{"compound": "amorphous multicomponent oxide with In, Ga and Zn cations in a mole ratio of 1:1:2", "system": "O atom (neighbours Ga at 1.83 Å (which has 4 O), Ga at 1.84 Å (4 O), In at 2.21 Å (6 O)), undefected host, quenched structure no. 1", "method": "LAK ΔSCF on r2SCAN geometries", "remark": "not checked against measurements; a learned potential made the glass", "O 1s binding energy relative to the average for oxygen in the defect-free film [eV]": 0.49}
{"compound": "InGaZnO4 (amorphous, low density, 5.24 g/cm³)", "system": "In atom (neighbours O at 1.99, 2.05, 2.10 and 2.14 Å; nearest metal In at 3.16 Å; 4.4 Å from the defect) at an O vacancy (charge +1; the missing O was bonded to 2 In and 2 Zn; nearest metals In at 2.2 Å, Zn at 2.4 Å, In at 2.5 Å, Zn at 2.6 Å and Ga at 3.7 Å)", "method": "r²SCAN", "remark": "not checked against measurements; a learned potential made the glass; this method's Ga and In couplings were 30 to 70% too small in two measured radicals; the isotropic part lacks core polarization; this form is never the stable one in HSE06", "isotropic part of the ¹¹⁵In hyperfine tensor [MHz]": 83.9, "principal value of A(¹¹⁵In) with the smallest magnitude [MHz]": 81.2, "¹¹⁵In A-tensor principal value (middle by absolute value) [MHz]": 81.8, "¹¹⁵In hyperfine coupling tensor principal component (largest in magnitude) [MHz]": 88.7}
{"compound": "Rh", "space_group": "Fm-3m", "system": "substrate-free layer, 0.66 nm thick, parallel to the (111) plane, 3 atomic layers thick, top surface covered by an ordered hydrogen overlayer at 8 atoms nm⁻², T = 300 K, current ∥ [10-1]", "method": "PBEsol on rescaled r2SCAN geometries", "remark": "not checked against measurements; functionals differ widely on its moments", "width-normalized ballistic conductance [G₀/nm]": 15.4, "ballistic conductance per unit cross-sectional area [×10¹⁵ S/m²]": 1.82, "ratio of ballistic conductance per cross-sectional area to that of the bulk": 0.783, "σ/σ_bulk (same constant τ)": 0.484, "ballistic conductance ratio G/G_clean (same crystallographic direction)": 0.861}
{"compound": "the reaction Ta(N(CH3)2)2(NH)* → Ta(N(CH3)2)2N* + H* on N-terminated ε-TaN(10-11)", "method": "harmonic transition-state theory on optB88-vdW//rev-vdW-DF2", "remark": "the same calculation in rev-vdW-DF2 missed its lab check on barriers", "log10 k_f(200 °C) in s⁻¹": 4.0, "log10 k_f(300 °C) in s⁻¹": 5.6, "log10 k_f(400 °C) in s⁻¹": 6.7, "log10 of the reverse rate constant in s⁻¹ at 300 °C, per site at unit coverages": -2.3}
{"compound": "O vacancy with added H near the interface of SiO2 on Si(001) (model 2)", "system": "0.8 Å from interface 1 on the Si side", "method": "HISS", "remark": "one site in one model; the passivant doesn't stay bonded at the defect; includes a wider rearrangement of the stack; not checked against measurements", "energy required to remove the H atom to a free neutral atom at fixed defect charge 0 [eV]": 1.86, "energy gained on binding a free hydrogen atom when the Fermi level lies at silicon mid-gap [eV]": 1.86, "binding energy relative to an isolated H atom with the Fermi level at the Si conduction band minimum (positive = bound) [eV]": 2.07}
{"compound": "Ta adatom on free-standing 1T-phase PtSe2 monolayer with a single Pt monovacancy", "method": "rev-vdW-DF2 on r2SCAN+rVV10 geometries", "remark": "the same calculation in r2SCAN+rVV10 missed its lab check; may not be converged; the atom pulls one of the sheet's from its place", "energy at the penetration transition state, referenced to the free atom [eV]": -8.13}
{"compound": "gas-phase reaction e + FeBr2 → FeBr + Br⁺ + 2e", "method": "r2SCAN-D4//ωB97X-D3(BJ)", "remark": "not checked against measurements; a ground state's spin is unsure", "thermochemical reaction threshold ΔE(0 K) [eV]": 15.96}
{"compound": "hydroxylated m-ZrO2(-111) slab carrying 4.5 bridging OH per nm²", "system": "reaction O-H* + MoOF4 → O-MoOF3* + HF, in-plane cell area 1.33 nm², pressure of the gas 10 Pa", "method": "transition-state theory on optB88-vdW//r2SCAN+rVV10", "remark": "not checked against measurements; other bonds change too", "E_a,des of the gaseous product at 250 °C (Arrhenius) [eV]": 0.78, "common logarithm of k_des in s⁻¹ for the volatile product at 250 °C": 8.3}
{"compound": "P21/c monoclinic phase of Hf0.5Zr0.5O2 with La dopants at 6.25% of cation sites and charge-neutralizing O vacancies at 1.56% of sites", "system": "in-plane cell vectors of the polar phase's (001) plane scaled by 0% biaxial strain, own orientation of lowest energy, one special quasi-random Hf15Zr15La2O63 cell", "method": "HSE06 on r2SCAN+rVV10 geometries", "remark": "not checked against measurements", "computed band gap (counting any defect levels) [eV]": 5.1}
{"compound": "overlayer of CO species on the NiSi(010) slab terminated by both Ni and Si atoms (bulk axes b < a < c)", "system": "slab area 1.16 × 10⁻¹⁴ cm² per cell", "method": "rev-vdW-DF2", "remark": "not checked against measurements", "E_ads per adsorbate at 12.1 nm⁻² (average, negative = bound) [eV]": -0.94, "E_ads per adsorbate at 13.9 nm⁻² (average, negative = bound) [eV]": -0.82}
{"compound": "gaseous RuOF4", "method": "PBE0-D3(BJ)", "Ru-F bond length (central atom to ligand) [Å]": 1.828, "Ru-O bond length (central atom to ligand) [Å]": 1.591, "q_IAO(Ru) of the central atom [e]": 2.05, "partial atomic charge of the central Ru by Bader partitioning [e]": 2.50}
{"compound": "wurtzite Al0.67Sc0.33N doped with 25% Ga on the cation sites", "system": "zero pressure, single Al20Sc16Ga12N48 SQS realization, uniform (no nucleation or domain walls) switching through the layered hexagonal structure", "method": "r2SCAN+rVV10", "remark": "this method missed its lab check; real films switch at far lower fields", "intrinsic coercive field for forward switching, from the steepest slope of the energy path [MV/cm]": 16.0, "intrinsic coercive field from max. dE/dP along the path, backward switching [MV/cm]": 16.6}
{"compound": "adsorbed acac layer on Al/Co-terminated CoAl(110)", "system": "0.91 nm² cell, acac: acetylacetonate", "method": "optB88-vdW//rev-vdW-DF2", "remark": "not checked against measurements", "ΔE_f per adsorbate at θ = 1.1 nm⁻² (ref. CH4(g), H2O(g), H2(g)) [eV]": 3.41}
{"compound": "the reaction CH3NCH* → CH3N* + CH* on Al/Sc-terminated Al3Sc(111)", "method": "harmonic transition-state theory on rev-vdW-DF2", "remark": "this method missed its lab check on barriers", "log10 k_f(200 °C) in s⁻¹": 5.3, "log10 k_f(300 °C) in s⁻¹": 6.7, "log10 k_f(400 °C) in s⁻¹": 7.7, "log10 of the reverse rate constant in s⁻¹ at 300 °C, per site at unit coverages": 0.7}
{"compound": "NiO + H⁻ channel of DEA to gaseous Ni(O)H", "method": "B2GP-PLYP-D3(BJ)//ωB97X-D3(BJ)", "remark": "not checked against measurements; a ground state's spin is unsure; spin-contaminated", "thermochemical reaction threshold ΔE(0 K) [eV]": 1.88}
{"compound": "reaction Ir(acac)3* + O* → Ir(acac)2* + CH3C(O)2CHC(CH3)O* on Ir(111)", "system": "acac: acetylacetonate", "method": "optB88-vdW//rev-vdW-DF2", "remark": "the same calculation in rev-vdW-DF2 missed its lab check; the path may rise further; the barrier may be far too high, as the path may not begin at the reactant's lowest pose; only an estimate, as no saddle converged", "activation energy relative to the separately adsorbed reactants [eV]": 1.70}
{"compound": "first transition state in the aqueous cleavage of the Si-N bond of Si(NHSiH3)3-NH2 (a cluster model of silicon nitride) by water (helped by F⁻)", "system": "3 further explicit waters, etchant at 1 mol/L, associative path; at this point: Si-O forms", "method": "ωB97M-V/SMD//B3LYP-D4", "Wiberg bond order between the central Si and the leaving N": 0.57, "intrinsic atomic orbital partial charge on the central silicon atom [e]": 1.74, "net atomic charge of the leaving N from IAO population analysis [e]": -0.79, "Si-O WBO (bond being formed)": 0.13}
{"compound": "Cu", "space_group": "Fm-3m", "system": "cleavage through a sheet of Pb on Cu sites in the (111) plane, 4.52 Pb per nm² or 1 per 4 primitive cells of the plane, neutral cell, cut between atomic planes 2.06 Å apart, with Pb on the relaxed surface after cleaving", "method": "r²SCAN", "work function (of the face with Pb) [eV]": 4.1}
{"compound": "Cu4NaS4", "space_group": "P-3m1", "system": "DFT-r2SCAN optimised crystal structure", "method": "LAK + Boltzmann transport with a constant relaxation time", "remark": "the same calculation in r2SCAN missed its lab check on Hall coefficients for a constant mean free path; so anisotropic that a polycrystal's value can lie far from the mean; numerically unsure, as it hardly conducts in one direction", "normal Hall coefficient at 295 K (low field along a, negative for n-type conduction) [×10⁻¹⁰ m³/C]": 10.9, "ordinary weak-field Hall coefficient at 295 K with the field along the c axis (negative for electron-like carriers) [×10⁻¹⁰ m³/C]": 10.5, "ordinary R_H at 295 K (low-field limit, directional average, negative if electron-like) [×10⁻¹⁰ m³/C]": 10.8}
{"compound": "gas-phase reaction W(NMe2)6 → W(NMe2)5 + NMe2", "method": "ωB97M(2)//PBE0-D3(BJ)", "remark": "not checked against measurements", "bond dissociation enthalpy (BDE) at 298 K [kJ/mol]": 262.0}
{"compound": "unsupported (011) nanosheet comprising 8 cationic layers of orthorhombic Pca21-HfO2", "system": "polar axis along c, under -3% biaxial strain, clean surfaces", "method": "PBEsol on r2SCAN+rVV10 geometries", "remark": "not checked against measurements; it may have no barrier to the lower form; only metastable", "vacuum level on the side the polarization points toward minus that on the opposite side [eV]": -1.26}
{"compound": "freestanding AlN thin film with (0001) orientation and 10 cation layers derived from the wurtzite structure (P63mc)", "system": "(2×2) cell, F⁻(ads) on the + face, H⁺(ads) on the − face, 3 of each per 33 Å²", "method": "r2SCAN+rVV10", "remark": "not checked against measurements", "avg. cation Bader charge, cation layer no. 1 from positive polar face [e]": 2.44, "avg. cation Bader charge, cation layer no. 2 from positive polar face [e]": 2.41, "avg. cation Bader charge, cation layer no. 3 from positive polar face [e]": 2.41, "avg. cation Bader charge, cation layer no. 4 from positive polar face [e]": 2.41, "avg. cation Bader charge, cation layer no. 5 from positive polar face [e]": 2.41, "avg. cation Bader charge, cation layer no. 6 from positive polar face [e]": 2.41}
{"compound": "wurtzite GaN with Sc on 45.8% of the cation sites", "system": "stress-free, one quasi-random Ga26Sc22N48 cell, uniform polarization reversal through the layered hexagonal structure", "method": "r2SCAN+rVV10", "remark": "not checked against measurements", "energy barrier to polarisation reversal, ΔE_b [meV per formula unit]": 107.5, "relative energy of the reversed state (initial state = 0, dopants not redistributed) [meV per formula unit]": -1.8}
{"compound": "2H-WS2 (P63/mmc) with Nb on 2% of the W sites (3.7×10²⁰ cm⁻³)", "system": "bulk layered crystal, periodic array of neutral dopants, at the undoped r2SCAN+rVV10 lattice, no spin-orbit coupling", "method": "LAK on r2SCAN+rVV10 geometries", "remark": "not checked against measurements", "ε_v − ε_F for the undoped host with a jellium background at matched hole concentration [eV]": 0.277}